Relaxed structures from a DFT study of one Na atom on free-standing monolayer 1H-MoS2 with one S vacancy in the upper face, at 6% biaxial tension

They can include metastable forms and reference structures, such as a clean host or a free molecule. Learned potentials proposed many of the starting structures, and made any amorphous part.

A slab (Mo27NaS53, net moment 1 μB), relaxed in r2SCAN+rVV10:
81
Lattice="15.1323 8.7367 0 -15.1323 8.7367 0 0 0 17" pbc="T T F"
S 1.702 2.927 6.426
S -1.689 2.974 6.397
S -11.746 8.747 6.425
S 11.729 8.724 6.417
S -1.713 14.533 6.417
S 1.73 14.525 6.397
S 0.003 0.002 6.505
S -5.045 2.92 6.458
S 5.049 2.915 6.469
S -10.07 5.826 6.455
S -6.716 5.83 6.459
S -3.362 5.847 6.453
S 0.01 5.84 6.455
S 3.372 5.829 6.462
S 6.725 5.823 6.466
S 10.077 5.818 6.461
S -8.399 8.742 6.462
S -5.042 8.745 6.464
S -1.678 8.745 6.46
S 1.691 8.742 6.459
S 5.052 8.735 6.464
S 8.403 8.738 6.461
S -6.727 11.649 6.466
S -3.364 11.645 6.461
S 0.006 11.645 6.458
S 3.382 11.639 6.452
S 6.735 11.648 6.46
Mo -1.738 1.045 7.848
Mo 0.035 15.446 7.848
Mo 1.724 0.996 7.915
Mo -3.357 3.904 7.948
Mo 0.011 3.882 7.939
Mo -11.765 6.806 7.938
Mo 11.766 6.794 7.947
Mo 1.703 12.614 7.947
Mo -6.72 3.889 7.96
Mo 3.366 3.887 7.963
Mo 6.727 3.884 7.97
Mo -8.396 6.799 7.959
Mo -5.038 6.803 7.963
Mo -1.677 6.805 7.956
Mo 1.69 6.803 7.959
Mo 5.047 6.795 7.968
Mo 8.405 6.795 7.963
Mo -10.084 9.708 7.963
Mo -6.724 9.71 7.968
Mo -3.359 9.712 7.965
Mo 0.008 9.71 7.96
Mo 3.373 9.709 7.962
Mo 6.731 9.709 7.965
Mo 10.086 9.712 7.957
Mo -5.045 12.618 7.963
Mo -1.679 12.615 7.957
Mo 5.054 12.619 7.956
S -1.654 2.897 9.423
S 1.658 2.884 9.443
S -10.087 5.832 9.446
S 0.008 5.822 9.447
S -11.806 8.731 9.443
S 11.825 8.749 9.423
S -1.643 14.603 9.424
S 1.682 14.592 9.423
S -5.033 2.92 9.45
S 5.043 2.912 9.465
S -6.719 5.829 9.462
S -3.355 5.833 9.458
S 3.362 5.827 9.465
S 6.727 5.826 9.469
S 10.092 5.827 9.455
S -8.405 8.735 9.465
S -5.04 8.741 9.466
S -1.673 8.741 9.462
S 1.688 8.741 9.462
S 5.05 8.738 9.466
S 8.413 8.739 9.463
S -6.723 11.649 9.469
S -3.358 11.653 9.463
S 0.012 11.655 9.45
S 3.374 11.652 9.458
S 6.733 11.654 9.462
Na 14.628 8.448 10.603

A slab (Mo27NaS53, net moment 1 μB), relaxed in r2SCAN+rVV10:
81
Lattice="15.1323 8.7367 0 -15.1323 8.7367 0 0 0 17" pbc="T T F"
S -1.7 2.993 6.005
S 1.712 2.997 6.004
S -10.063 5.813 6.049
S -6.716 5.82 6.049
S -3.367 5.848 6.044
S 6.711 5.828 6.047
S 0.002 5.853 6.049
S 3.367 5.857 6.042
S -11.681 8.721 6.004
S -8.376 8.726 6.042
S 1.682 8.748 6.049
S 8.373 8.736 6.047
S 11.691 8.724 6.014
S -6.73 11.635 6.047
S -3.381 11.621 6.047
S 3.381 11.634 6.045
S -1.731 14.5 6.015
S 1.743 14.505 6.005
S -5.057 2.919 6.055
S 5.059 2.921 6.051
S 10.057 5.807 6.055
S -5.04 8.73 6.052
S -1.684 8.741 6.051
S 5.04 8.744 6.052
S -0.001 11.635 6.055
S 6.728 11.646 6.051
S 0.014 0.008 6.323
Mo -1.829 1.076 7.46
Mo 1.856 1.072 7.457
Mo -3.367 3.917 7.545
Mo 0.006 3.915 7.544
Mo 3.373 3.925 7.543
Mo 6.729 3.885 7.547
Mo -11.739 6.785 7.545
Mo -8.386 6.789 7.549
Mo 1.686 6.816 7.549
Mo 11.742 6.779 7.538
Mo -10.047 9.696 7.543
Mo 10.045 9.701 7.55
Mo -1.709 12.586 7.55
Mo 1.709 12.599 7.545
Mo 0.019 15.351 7.461
Mo -6.729 3.885 7.552
Mo -5.042 6.795 7.554
Mo -1.684 6.81 7.551
Mo 5.038 6.806 7.553
Mo 8.374 6.799 7.55
Mo -6.719 9.697 7.553
Mo -3.367 9.698 7.559
Mo 0 9.704 7.552
Mo 3.364 9.71 7.555
Mo 6.715 9.71 7.559
Mo -5.058 12.59 7.55
Mo 5.056 12.61 7.551
S -5.048 2.917 9.041
S -1.679 2.927 9.03
S 1.698 2.925 9.029
S 5.048 2.915 9.037
S -10.07 5.819 9.045
S 0.003 5.843 9.045
S 10.054 5.805 9.035
S -11.751 8.745 9.029
S 11.765 8.75 9.03
S 0.002 11.644 9.041
S -1.672 14.551 9.03
S 1.696 14.555 9.03
S -6.719 5.82 9.056
S -3.362 5.838 9.056
S 3.363 5.846 9.055
S 6.709 5.824 9.053
S -8.388 8.727 9.055
S -5.044 8.728 9.058
S -1.68 8.737 9.058
S 1.681 8.745 9.057
S 5.036 8.741 9.058
S 8.381 8.734 9.058
S -6.735 11.635 9.053
S -3.378 11.629 9.058
S 3.375 11.643 9.056
S 6.727 11.651 9.058
Na 11.737 6.777 10.996

A slab (Mo27NaS53, net moment 1 μB), relaxed in r2SCAN+rVV10:
81
Lattice="15.1323 8.7367 0 -15.1323 8.7367 0 0 0 17" pbc="T T F"
S 1.755 3.099 6.433
S -1.808 14.402 6.434
S -5.059 2.919 6.513
S 5.082 2.945 6.516
S -1.713 2.985 6.469
S -10.025 5.787 6.497
S -6.708 5.814 6.501
S -3.37 5.848 6.497
S 6.735 5.833 6.505
S 0.004 5.85 6.512
S 3.402 5.91 6.49
S -11.636 8.717 6.47
S -8.359 8.73 6.502
S -5.049 8.713 6.504
S -1.685 8.722 6.505
S 1.691 8.741 6.506
S 8.382 8.729 6.497
S 11.69 8.726 6.469
S 5.061 8.751 6.504
S -6.725 11.636 6.506
S -3.418 11.57 6.49
S -0.01 11.598 6.516
S 3.392 11.609 6.502
S 6.742 11.637 6.501
S -5.066 14.543 6.512
S 1.764 14.453 6.47
S -15.043 8.684 7.628
Mo 2.009 1.251 7.913
Mo -0.08 15.107 7.914
Mo -1.914 1.104 7.954
Mo -6.725 3.881 8.006
Mo -3.378 3.932 8.005
Mo 0.013 3.91 7.995
Mo 6.749 3.897 8.01
Mo 3.412 4.009 7.998
Mo -11.679 6.741 7.989
Mo -8.368 6.782 8.005
Mo -5.042 6.788 8.01
Mo -1.691 6.803 8.007
Mo 1.706 6.823 8.006
Mo 5.067 6.829 8.011
Mo 8.394 6.797 8.007
Mo -10.011 9.709 8.005
Mo -6.708 9.693 8.012
Mo -3.382 9.669 8.011
Mo -0.001 9.678 8.01
Mo 3.383 9.697 8.012
Mo 6.732 9.707 8.01
Mo 10.037 9.694 8.005
Mo -1.767 12.512 7.998
Mo 1.718 12.55 8.005
Mo -5.057 12.583 8.006
Mo 5.074 12.59 8.005
Mo -3.381 15.505 7.995
S -5.052 2.916 9.497
S -1.705 2.943 9.51
S 5.072 2.944 9.491
S 1.752 3.023 9.513
S -10.037 5.794 9.497
S -6.712 5.813 9.514
S -3.368 5.842 9.517
S 0.007 5.837 9.492
S 6.737 5.833 9.514
S 3.395 5.899 9.521
S -11.701 8.714 9.496
S -8.367 8.727 9.513
S -5.047 8.713 9.519
S -1.684 8.72 9.514
S 1.69 8.738 9.514
S 5.062 8.75 9.519
S 8.388 8.73 9.517
S 11.731 8.74 9.51
S -6.723 11.639 9.514
S -3.412 11.582 9.521
S -0.015 11.607 9.491
S 3.39 11.617 9.513
S 6.741 11.641 9.514
S -1.743 14.443 9.512
S -5.053 14.547 9.492
S 1.734 14.511 9.496
Na -14.285 8.246 10.567

A slab (Mo27NaS53, net moment 1 μB), relaxed in r2SCAN+rVV10:
81
Lattice="15.1323 8.7367 0 -15.1323 8.7367 0 0 0 17" pbc="T T F"
Na -0.013 15.669 6.044
S -5.054 2.923 7.95
S -1.705 2.979 7.908
S 1.695 2.969 7.911
S -6.717 5.827 7.95
S -3.368 5.848 7.946
S 3.364 5.843 7.946
S -11.714 8.726 7.907
S -8.383 8.734 7.944
S -1.684 8.739 7.949
S 1.684 8.737 7.949
S 8.382 8.734 7.945
S 11.709 8.722 7.911
S -3.38 11.634 7.948
S 0.001 11.635 7.95
S 3.382 11.629 7.947
S -1.735 14.526 7.922
S 1.736 14.514 7.914
S 5.049 2.919 7.95
S -10.067 5.821 7.957
S -0.002 5.837 7.956
S 6.714 5.824 7.951
S 10.062 5.819 7.956
S -5.044 8.739 7.952
S 5.042 8.735 7.951
S -6.73 11.648 7.951
S 6.727 11.648 7.95
S -0.003 0.012 8.115
Mo 1.803 1.045 9.383
Mo -1.804 1.064 9.373
Mo -6.728 3.888 9.449
Mo -3.367 3.914 9.445
Mo 3.363 3.906 9.444
Mo -11.75 6.797 9.448
Mo 11.739 6.794 9.449
Mo -10.065 9.701 9.439
Mo 0.001 9.703 9.446
Mo 10.061 9.705 9.44
Mo -1.697 12.598 9.442
Mo 1.704 12.595 9.442
Mo 0.02 15.392 9.399
Mo -0.002 3.892 9.451
Mo 6.723 3.885 9.451
Mo -8.389 6.797 9.45
Mo -5.043 6.802 9.454
Mo -1.687 6.807 9.451
Mo 1.684 6.806 9.451
Mo 5.039 6.798 9.454
Mo 8.386 6.794 9.45
Mo -6.722 9.708 9.453
Mo -3.366 9.706 9.453
Mo 3.366 9.703 9.453
Mo 6.719 9.707 9.452
Mo -5.056 12.614 9.452
Mo 5.053 12.612 9.452
S -5.046 2.915 10.94
S -1.682 2.92 10.936
S 1.676 2.91 10.936
S 5.041 2.911 10.941
S -10.074 5.825 10.947
S -0.001 5.833 10.947
S -11.767 8.74 10.932
S 11.765 8.752 10.924
S 0.001 11.645 10.94
S -1.684 14.56 10.925
S 1.701 14.557 10.935
S -6.719 5.825 10.955
S -3.365 5.839 10.956
S 3.36 5.833 10.955
S 6.715 5.822 10.956
S 10.068 5.823 10.95
S -8.397 8.737 10.952
S -5.044 8.74 10.956
S -1.68 8.741 10.954
S 1.68 8.74 10.954
S 5.043 8.736 10.956
S 8.394 8.736 10.951
S -6.732 11.648 10.956
S -3.371 11.643 10.953
S 3.372 11.638 10.954
S 6.729 11.649 10.955

A slab (Mo27NaS53, net moment 1 μB), relaxed in r2SCAN+rVV10:
81
Lattice="15.1323 8.7367 0 -15.1323 8.7367 0 0 0 17" pbc="T T F"
Na 13.575 7.837 6.053
S -5.056 2.928 7.94
S 5.051 2.917 7.941
S -1.7 2.981 7.9
S 1.699 2.973 7.898
S -10.073 5.819 7.946
S -6.721 5.827 7.94
S -3.368 5.848 7.937
S 0.002 5.841 7.946
S 3.367 5.846 7.936
S 6.716 5.823 7.942
S 10.064 5.812 7.946
S -11.708 8.723 7.897
S -8.386 8.731 7.936
S -5.046 8.735 7.942
S -1.683 8.737 7.94
S 1.685 8.74 7.94
S 5.041 8.736 7.942
S 8.378 8.733 7.935
S 11.708 8.722 7.903
S -6.732 11.643 7.942
S -3.381 11.626 7.935
S 0.007 11.631 7.94
S 3.38 11.633 7.937
S 6.725 11.649 7.94
S -1.726 14.516 7.903
S 1.732 14.511 7.899
S 0.012 0.007 8.102
Mo 1.808 1.044 9.365
Mo -1.789 1.074 9.371
Mo -6.729 3.888 9.439
Mo -3.367 3.913 9.436
Mo 0.001 3.895 9.438
Mo 3.366 3.908 9.432
Mo 6.724 3.883 9.442
Mo -11.759 6.791 9.438
Mo -8.394 6.795 9.442
Mo -5.045 6.8 9.445
Mo -1.685 6.806 9.442
Mo 1.687 6.808 9.442
Mo 5.042 6.799 9.445
Mo 8.39 6.792 9.441
Mo 11.743 6.781 9.439
Mo -10.065 9.699 9.432
Mo -6.724 9.704 9.444
Mo -3.367 9.702 9.442
Mo 0.002 9.702 9.439
Mo 3.366 9.705 9.445
Mo 6.718 9.708 9.442
Mo 10.055 9.71 9.425
Mo -5.056 12.608 9.441
Mo -1.696 12.591 9.425
Mo 1.705 12.601 9.435
Mo 5.052 12.612 9.442
Mo 0.036 15.387 9.37
S -5.048 2.914 10.93
S -1.676 2.927 10.93
S 1.681 2.91 10.922
S 5.042 2.911 10.932
S -10.079 5.822 10.937
S -6.722 5.823 10.946
S -3.365 5.838 10.946
S 0.002 5.835 10.937
S 3.363 5.834 10.945
S 6.718 5.822 10.946
S 10.072 5.816 10.94
S -11.772 8.738 10.922
S -8.399 8.733 10.945
S -5.044 8.737 10.947
S -1.681 8.74 10.944
S 1.682 8.741 10.946
S 5.044 8.737 10.947
S 8.395 8.738 10.94
S 11.768 8.75 10.905
S -6.731 11.644 10.946
S -3.368 11.639 10.94
S -0.001 11.645 10.929
S 3.373 11.641 10.946
S 6.728 11.649 10.945
S -1.671 14.554 10.904
S 1.697 14.559 10.929

A slab (Mo27NaS53, net moment 1 μB), relaxed in r2SCAN+rVV10:
81
Lattice="15.1323 8.7367 0 -15.1323 8.7367 0 0 0 17" pbc="T T F"
Na -1.54 0.9 6.044
S -1.668 2.965 7.922
S 1.715 2.96 7.911
S -6.706 5.814 7.95
S -3.351 5.834 7.949
S 3.389 5.836 7.944
S -11.684 8.711 7.909
S -8.367 8.717 7.946
S 8.396 8.718 7.947
S 11.719 8.701 7.915
S -6.711 11.629 7.95
S -3.361 11.618 7.944
S 3.395 11.627 7.946
S 6.741 11.635 7.949
S -1.703 14.507 7.907
S 1.741 14.509 7.912
S -10.06 5.807 7.956
S 0.025 5.838 7.956
S 6.74 5.811 7.95
S -5.026 8.723 7.952
S -1.663 8.729 7.951
S 1.703 8.735 7.951
S 5.06 8.727 7.952
S -10.057 11.64 7.95
S 0.02 11.629 7.951
S 10.093 11.642 7.95
S -5.041 14.533 7.957
S -15.103 8.721 8.116
Mo -3.357 3.896 9.443
Mo 0.031 3.898 9.449
Mo 3.39 3.895 9.44
Mo -10.043 9.684 9.445
Mo 10.072 9.688 9.442
Mo 13.337 9.748 9.399
Mo -13.292 9.755 9.374
Mo -8.386 12.607 9.45
Mo -1.683 12.591 9.439
Mo 1.718 12.596 9.444
Mo 8.419 12.609 9.447
Mo 0.02 15.378 9.383
Mo -3.354 15.503 9.449
Mo -11.745 6.781 9.451
Mo -8.378 6.781 9.451
Mo -5.027 6.787 9.453
Mo -1.664 6.797 9.452
Mo 1.706 6.802 9.451
Mo 5.064 6.789 9.452
Mo 8.412 6.779 9.452
Mo -6.704 9.691 9.454
Mo -3.348 9.692 9.453
Mo 0.019 9.697 9.451
Mo 3.384 9.699 9.454
Mo 6.736 9.695 9.453
Mo -5.036 12.592 9.45
Mo 5.068 12.6 9.451
S -1.664 2.903 10.926
S 1.714 2.897 10.924
S -10.064 5.809 10.947
S -11.746 8.721 10.937
S 11.773 8.71 10.935
S -10.069 11.637 10.94
S 0.016 11.641 10.941
S 10.101 11.638 10.94
S -5.035 14.537 10.947
S -1.663 14.546 10.932
S 1.698 14.555 10.937
S -6.706 5.809 10.954
S -3.347 5.822 10.953
S 0.025 5.831 10.95
S 3.385 5.824 10.951
S 6.74 5.809 10.955
S -8.377 8.72 10.956
S -5.025 8.723 10.956
S -1.662 8.731 10.956
S 1.701 8.735 10.956
S 5.06 8.726 10.956
S 8.409 8.722 10.954
S -6.712 11.631 10.956
S -3.352 11.628 10.952
S 3.388 11.635 10.955
S 6.745 11.637 10.955

A slab (Mo27NaS53, net moment 1 μB), relaxed in r2SCAN+rVV10:
81
Lattice="15.1323 8.7367 0 -15.1323 8.7367 0 0 0 17" pbc="T T F"
Na -13.578 7.839 6.055
S -5.051 2.915 7.94
S 5.057 2.926 7.938
S -1.698 2.972 7.896
S 1.7 2.979 7.898
S -10.064 5.809 7.944
S -6.716 5.821 7.94
S -3.367 5.844 7.934
S -0.001 5.838 7.945
S 3.369 5.846 7.935
S 6.723 5.825 7.939
S 10.075 5.816 7.945
S -11.708 8.719 7.902
S -8.378 8.731 7.933
S -5.041 8.735 7.941
S -1.685 8.738 7.939
S 1.683 8.736 7.938
S 5.047 8.733 7.941
S 8.387 8.728 7.935
S 11.709 8.72 7.897
S -6.725 11.646 7.938
S -3.38 11.631 7.936
S -0.007 11.63 7.939
S 3.382 11.624 7.933
S 6.733 11.64 7.94
S -1.732 14.509 7.898
S 1.727 14.514 7.902
S 15.119 8.741 8.104
Mo -1.808 1.044 9.364
Mo 1.79 1.072 9.369
Mo -6.724 3.881 9.441
Mo -3.365 3.906 9.431
Mo 0 3.893 9.438
Mo 3.368 3.912 9.434
Mo 6.73 3.886 9.437
Mo -11.743 6.778 9.439
Mo -8.389 6.79 9.439
Mo -5.041 6.797 9.443
Mo -1.686 6.806 9.44
Mo 1.686 6.805 9.44
Mo 5.045 6.798 9.443
Mo 8.395 6.792 9.441
Mo 11.76 6.789 9.438
Mo -10.055 9.708 9.423
Mo -6.718 9.706 9.44
Mo -3.366 9.703 9.443
Mo -0.001 9.7 9.437
Mo 3.367 9.7 9.44
Mo 6.725 9.702 9.443
Mo 10.066 9.697 9.431
Mo -5.051 12.609 9.441
Mo -1.705 12.599 9.434
Mo 1.698 12.589 9.424
Mo 5.056 12.605 9.44
Mo -0.034 15.382 9.371
S -5.04 2.909 10.931
S -1.68 2.909 10.921
S 1.677 2.924 10.928
S -10.071 5.813 10.939
S -6.717 5.82 10.945
S -3.362 5.833 10.944
S -0.001 5.832 10.936
S 3.366 5.836 10.945
S 6.723 5.821 10.945
S 10.08 5.82 10.936
S -11.767 8.749 10.903
S -8.395 8.736 10.939
S -5.043 8.735 10.945
S -1.681 8.739 10.945
S 1.681 8.738 10.943
S 5.045 8.734 10.945
S 8.399 8.731 10.944
S 11.773 8.737 10.921
S -10.084 11.649 10.928
S -6.728 11.646 10.944
S -3.372 11.638 10.945
S 0.001 11.644 10.928
S 3.369 11.636 10.939
S 6.732 11.642 10.945
S -1.696 14.557 10.929
S 1.673 14.551 10.905
